Computed values

As substituting for Se (As_Se) in zinc-blende BeSe (1 in every 27 substituted) was studied in TPSS (remark: doubtful), where its M_tot per cell equals 0.250 μB and its max. atomic spin moment m_s equals 0.054 μB.

Within r²SCAN, a nanosheet of NbWTe4 (space group Cm) (1-layer) is found to have a DOS near E_F (about ±0.2 eV) of 0.569 states/eV per atom.

GeSiO4 (space group C2221) was studied in r²SCAN, where its Voigt–Reuss–Hill shear modulus equals 32.73 GPa and its Young's modulus (Voigt–Reuss–Hill average) equals 62.71 GPa.

A neutral Sn vacancy in delta-AuSn (space group P63/mmc) (32-atom cell, Au-rich) was studied in PET-OMAD-S (machine-learned potential), where its defect formation energy equals 0.97 eV.

Within GGA-PBEsol, a neutral As vacancy (site 3 of 3) in Al4As3Sb (space group P3m1) (32-atom cell) is found to have a mean outward displacement of first-shell atoms from the defect site of -0.369 Å and a max. displacement of host atoms of 1.085 Å.

A (10-10) slab of Ti3CN2 (space group P-3m1) (slab thickness = 5.2 Å) was studied in GGA-PBEsol, where its DOS near E_F (about ±0.2 eV) equals 0.490 states/eV per atom.

Within MACE-MPA-0 (machine-learned potential), Hf2GeSi3N8 (space group Pm) is found to have an average volume per atom of 12.7 Å^3/atom.

A neutral Br-on-S antisite defect (Br_S) (6-fold site) in Mo2SBr2 (space group Cmcm) (30-atom simulation cell, with respect to the elemental phases) was studied in r²SCAN+rVV10, where its defect formation energy equals 3.04 eV.

Within LDA, a neutral Si vacancy (V_Si) (site 4 of 9) in GeSi9 (space group R3m) (Si-rich environment, 30 atoms per supercell) is found to have a defect formation energy of 3.47 eV.

HfZrCN (space group R3m) was studied in r²SCAN+SOC, where its DOS near E_F (about ±0.4 eV) equals 0.226 states/eV per atom.

Within HSE06@PBE, a (11-20) slab of InGaAlAs3 (space group P3m1) (slab thickness = 6.2 Å) is found to have an EA of 4.58 eV.

Within PBE+D3(BJ), a (11-20) film of LiGaS2 (about 8 Å thick (on the ordered crystal's own axes)) is found to have an EA of 3.93 eV.